Simulation summary

| Crystal | Case | Method | Remark | Adsorption energy E_ads (negative = exothermic) [eV] |
|---|---|---|---|---|
| GeH₄ adsorbed on H-terminated Si(110), with one H on each top Si atom | molecular adsorbate, areal density 0.80 nm⁻² | ωB97M-V//r2SCAN+rVV10 | not checked against measurements | -0.20 |